Computed values

Task: estimate the GGA-PBEsol result for Ti2CN(010) surface (space group Cmmm, no. 65) (slab thickness = 17.0 Å).
Answer: calculated bandgap energy 0.00 eV

Q: What does PBE+D3(BJ) give for normal spinel MgGa2O4?
A: The calculated bandgap energy is 3.23 eV.

Q: What does HSE06@PBE give for a (0001) film of AlN (aluminum nitride) (ca. 15 Å thick, outermost aluminum exchanged for indium)?
A: The calculated bandgap energy is 1.05 eV.

Q: What does HSE give for the (10-10) surface of PbS (space group P63mc) (3.6 Å film)?
A: The calculated bandgap energy is 1.43 eV.
Experiment gives bulk PbS (Fm-3m) a band gap of 0.41 eV (direct).

Q: What does SCAN give for HfTiGe2O8 (space group P-1, no. 2)?
A: The calculated bandgap energy is 2.17 eV.

Q: What does PW91 give for a (0001)-oriented surface of Pt-Sn compound Pt2Sn3 (space group P63/mmc, no. 194) (slab thickness = 6.5 Å)?
A: The calculated bandgap energy is 0.00 eV.

Q: What does DFT-LDA give for Ti2ZrCN2 (space group P3m1, no. 156)?
A: The calculated bandgap energy is 0.00 eV.

Q: What does HSE03 give for Zr2SnMoTe8 (zirconium tin molybdenum telluride) (space group P2/m, no. 10) (remark: not the ground state)?
A: The calculated bandgap energy is 0.00 eV.